Simulation summary

HSE06 (partly with r2SCAN force constants) + T-matrix and Boltzmann transport predicts that an interstitial hydrogen atom in tetragonal rutile tin(IV) oxide (charge +1, no free-carrier scattering, 1e20 defects/cm³, 300 K, relaxation-time approximation) (remark: the same calculation in r2SCAN missed its lab check on dopants that give free carriers; the defect's scattering is probably a little low) has a phonon frequency at 50% thermal conductivity accumulation of 2.8 THz and a cutoff phonon mean free path for 50% accumulation of κ$_{lat}$ of 82 nm. HSE06 (partly with r2SCAN force constants) + T-matrix and Boltzmann transport predicts that Cl on C's site in 3C-SiC (space group F-43m) (charge +3, no free-carrier scattering, 1e20 defects/cm³, 300 K, relaxation-time approximation) (remark: the same calculation in r2SCAN missed its lab check on dopants that give free carriers; the defect's scattering is probably a little low; may not be converged in the phonon mesh; from a small supercell, whose images affect the defect strongly) has a phonon frequency at 50% thermal conductivity accumulation of 2.8 THz and a cutoff phonon mean free path for 50% accumulation of κ$_{lat}$ of 1300 nm. HSE06 (partly with r2SCAN force constants) + T-matrix and Boltzmann transport predicts that carbon replacing phosphorus in cubic boron monophosphide (charge -1, no free-carrier scattering, 1e20 defects/cm³, 300 K, relaxation-time approximation) (remark: the same calculation in r2SCAN missed its lab check on dopants that give free carriers; from a small supercell, whose images affect the defect strongly) has a phonon frequency at 50% thermal conductivity accumulation of 4.9 THz and a cutoff phonon mean free path for 50% accumulation of κ$_{lat}$ of 720 nm. HSE06 (partly with r2SCAN force constants) + T-matrix and Boltzmann transport gives germanium replacing gallium in gallium monoarsenide (charge +1, no free-carrier scattering, 1e20 defects/cm³, 300 K, relaxation-time approximation) (remark: the same calculation in r2SCAN missed its lab check on dopants that give free carriers; the defect's scattering is probably a little low) a phonon frequency at 50% thermal conductivity accumulation of 1.8 THz and a cutoff phonon mean free path for 50% accumulation of κ$_{lat}$ of 220 nm. r2SCAN + T-matrix and Boltzmann transport gives Cu on Si's site in diamond cubic Si (space group Fd-3m) (charge -1, no free-carrier scattering, 1e20 defects/cm³, 300 K, relaxation-time approximation) (remark: this method missed its lab check on dopants that give free carriers; rough, as its electronic state depends on the k-points; sensitive to a small gap between the defect's levels) a phonon frequency at 50% thermal conductivity accumulation of 1.4 THz and a cutoff phonon mean free path for 50% accumulation of κ$_{lat}$ of 800 nm. r2SCAN + T-matrix and Boltzmann transport gives substitutional aluminum in carbon (space group #227) (charge -1, no free-carrier scattering, 1e20 defects/cm³, 300 K, relaxation-time approximation) (remark: this method missed its lab check on dopants that give free carriers) a phonon frequency at 50% thermal conductivity accumulation of 5.9 THz and a cutoff phonon mean free path for 50% accumulation of κ$_{lat}$ of 1400 nm. r2SCAN + T-matrix and Boltzmann transport predicts that W on B's site in BN (space group F-43m) (neutral, 1 unpaired electron, 1e20 defects/cm³, 300 K, relaxation-time approximation) (remark: this method missed its lab check; leaves out scattering by the defect's spin or reorientation; the force constants are rough) has a phonon frequency at 50% thermal conductivity accumulation of 12 THz and a cutoff phonon mean free path for 50% accumulation of κ$_{lat}$ of 78 nm. r2SCAN + T-matrix and Boltzmann transport predicts that scandium replacing gallium in gallium mononitride (neutral, 1e20 defects/cm³, 300 K, relaxation-time approximation) (remark: this method missed its lab check) has a phonon frequency at 50% thermal conductivity accumulation of 2.9 THz and a cutoff phonon mean free path for 50% accumulation of κ$_{lat}$ of 360 nm. HSE06 (partly with r2SCAN force constants) + T-matrix and Boltzmann transport gives substitutional bromine in germanium (charge +1, no free-carrier scattering, 1e20 defects/cm³, 300 K, relaxation-time approximation) (remark: the same calculation in r2SCAN missed its lab check on dopants that give free carriers; rough, as its electronic state depends on the k-points; rough, as an atom is too loosely held to be harmonic) a phonon frequency at 50% thermal conductivity accumulation of 0.86 THz and a cutoff phonon mean free path for 50% accumulation of κ$_{lat}$ of 950 nm. HSE06 (partly with r2SCAN force constants) + T-matrix and Boltzmann transport gives interstitial Ni in wurtzite AlN (space group P63mc) (charge +2, 2 unpaired electrons, no free-carrier scattering, 1e20 defects/cm³, 300 K, relaxation-time approximation) (remark: the same calculation in r2SCAN missed its lab check on dopants that give free carriers; the defect's scattering is probably a little low; leaves out scattering by the defect's spin or reorientation) a phonon frequency at 50% thermal conductivity accumulation of 3.3 THz and a cutoff phonon mean free path for 50% accumulation of κ$_{lat}$ of 530 nm. r2SCAN + T-matrix and Boltzmann transport predicts that V_O in monoclinic gallium sesquioxide (threefold (two octahedral Ga neighbors) O site, neutral, 1e20 defects/cm³, 300 K, relaxation-time approximation) (remark: this method missed its lab check; a lower structure may have been missed; this charge state may not be the stable one) has a phonon frequency at 50% thermal conductivity accumulation of 2.4 THz and a cutoff phonon mean free path for 50% accumulation of κ$_{lat}$ of 53 nm. PBEsol (partly with r2SCAN force constants) + T-matrix and Boltzmann transport gives an interstitial nickel atom in aluminium antimonide (neutral, 1e20 defects/cm³, 300 K, relaxation-time approximation) (remark: the same calculation in r2SCAN missed its lab check) a phonon frequency at 50% thermal conductivity accumulation of 1.0 THz and a cutoff phonon mean free path for 50% accumulation of κ$_{lat}$ of 640 nm. r2SCAN + T-matrix and Boltzmann transport gives Ga on Al's site in zinc-blende AlP (space group F-43m) (neutral, 1e20 defects/cm³, 300 K, relaxation-time approximation) (remark: this method missed its lab check) a phonon frequency at 50% thermal conductivity accumulation of 2.6 THz and a cutoff phonon mean free path for 50% accumulation of κ$_{lat}$ of 130 nm. r2SCAN + T-matrix and Boltzmann transport gives chromium replacing indium in IGZO (space group #160) (ordered model, neutral, 3 unpaired electrons, 1e20 defects/cm³, 300 K, relaxation-time approximation) (remark: this method missed its lab check; leaves out scattering by the defect's spin or reorientation; the real, disordered material conducts heat much less well) a phonon frequency at 50% thermal conductivity accumulation of 1.7 THz and a cutoff phonon mean free path for 50% accumulation of κ$_{lat}$ of 200 nm. r2SCAN + T-matrix and Boltzmann transport predicts that sodium replacing gallium in gallium monophosphide (charge -2, no free-carrier scattering, 1e20 defects/cm³, 300 K, relaxation-time approximation) (remark: this method missed its lab check on dopants that give free carriers; the defect's scattering is probably a little low) has a phonon frequency at 50% thermal conductivity accumulation of 1.4 THz and a cutoff phonon mean free path for 50% accumulation of κ$_{lat}$ of 400 nm. HSE06 (partly with r2SCAN force constants) + T-matrix and Boltzmann transport predicts that H on P's site in zinc-blende InP (space group F-43m) (neutral, H relaxed off the site, like an interstitial beside a vacancy, 1e20 defects/cm³, 300 K, relaxation-time approximation) (remark: the same calculation in r2SCAN missed its lab check) has a phonon frequency at 50% thermal conductivity accumulation of 0.77 THz and a cutoff phonon mean free path for 50% accumulation of κ$_{lat}$ of 820 nm. HSE06 (partly with r2SCAN force constants) + T-matrix and Boltzmann transport gives interstitial Al in bixbyite In2O3 (space group Ia-3) (charge +3, no free-carrier scattering, 1e20 defects/cm³, 300 K, relaxation-time approximation) (remark: the same calculation in r2SCAN missed its lab check on dopants that give free carriers; the defect's scattering is probably a little low) a phonon frequency at 50% thermal conductivity accumulation of 1.2 THz and a cutoff phonon mean free path for 50% accumulation of κ$_{lat}$ of 160 nm. r2SCAN + T-matrix and Boltzmann transport predicts that manganese replacing aluminum in α-aluminum(III) oxide (space group #167) (charge -1, 5 unpaired electrons, no free-carrier scattering, 1e20 defects/cm³, 300 K, relaxation-time approximation) (remark: this method missed its lab check on dopants that give free carriers; the defect's scattering is probably a little low; leaves out scattering by the defect's spin or reorientation) has a phonon frequency at 50% thermal conductivity accumulation of 4.2 THz and a cutoff phonon mean free path for 50% accumulation of κ$_{lat}$ of 50 nm. PBEsol (partly with r2SCAN force constants) + T-matrix and Boltzmann transport gives a vacancy on In's site in zinc-blende InAs (space group F-43m) (charge -3, no free-carrier scattering, 1e20 defects/cm³, 300 K, relaxation-time approximation) (remark: the same calculation in r2SCAN missed its lab check on dopants that give free carriers; the defect's scattering is probably a little low; from a small supercell, whose images affect the defect strongly; the host's gap nearly or wholly closes in this functional; a lower structure may have been missed; this charge state may not be the stable one) a phonon frequency at 50% thermal conductivity accumulation of 0.66 THz and a cutoff phonon mean free path for 50% accumulation of κ$_{lat}$ of 360 nm. PBEsol (partly with r2SCAN force constants) + T-matrix and Boltzmann transport gives interstitial H in MgO (space group Fm-3m) (charge -1, no free-carrier scattering, 1e20 defects/cm³, 300 K, relaxation-time approximation) (remark: the same calculation in r2SCAN missed its lab check on dopants that give free carriers; the defect's scattering is probably a little low) a phonon frequency at 50% thermal conductivity accumulation of 6.1 THz and a cutoff phonon mean free path for 50% accumulation of κ$_{lat}$ of 29 nm. HSE06 (partly with r2SCAN force constants) + T-matrix and Boltzmann transport predicts that carbon replacing silicon in β-trisilicon tetranitride (neutral, 1e20 defects/cm³, 300 K, relaxation-time approximation) (remark: the same calculation in r2SCAN missed its lab check; this method makes the pure crystal's conductivity far too high) has a phonon frequency at 50% thermal conductivity accumulation of 4.2 THz and a cutoff phonon mean free path for 50% accumulation of κ$_{lat}$ of 310 nm. r2SCAN + T-matrix and Boltzmann transport gives an interstitial oxygen atom in aluminium arsenide (neutral, 1e20 defects/cm³, 300 K, relaxation-time approximation) (remark: this method missed its lab check; rough, as an atom is too loosely held to be harmonic) a phonon frequency at 50% thermal conductivity accumulation of 1.7 THz and a cutoff phonon mean free path for 50% accumulation of κ$_{lat}$ of 270 nm. r2SCAN + T-matrix and Boltzmann transport predicts that magnesium replacing zinc in zinc monoxide (neutral, 1e20 defects/cm³, 300 K, relaxation-time approximation) (remark: this method missed its lab check) has a phonon frequency at 50% thermal conductivity accumulation of 2.1 THz and a cutoff phonon mean free path for 50% accumulation of κ$_{lat}$ of 120 nm. r2SCAN + T-matrix and Boltzmann transport gives boron replacing antimony in gallium(III) antimonide (charge -2, no free-carrier scattering, 1e20 defects/cm³, 300 K, relaxation-time approximation) (remark: this method missed its lab check on dopants that give free carriers; the defect's scattering is probably a little low) a phonon frequency at 50% thermal conductivity accumulation of 1.0 THz and a cutoff phonon mean free path for 50% accumulation of κ$_{lat}$ of 540 nm.